compound  symmetry  case  functional  remark  result
Cs2 I6 Na1 V1  P-3m1  neutral interstitial Ar (Ar_i), 30-atom supercell, referenced to the pure elements  MS-PBEl  doubtful: it includes the strain energy of another functional's geometry  E_f 0.43 eV
F6 Fe1 Y1  C2/m  2D sheet, 2-layer-thick film  rVV10  -  cleaving energy -0.06 J/m2
ordered Hf0.6Ti0.4Se1.8Te0.2  P3m1  neutral antisite Te on the Ti sublattice (Te_Ti) (next to 6 Se), 45-atom supercell, referenced to the pure elements  PET-OMAD-S (machine-learned potential)  doubtful: it includes the strain energy of another functional's geometry  E_f 3.27 eV
Ru2RhCo2Al5  Pm  -  PBEsol  -  ΔHf -0.73 eV per atom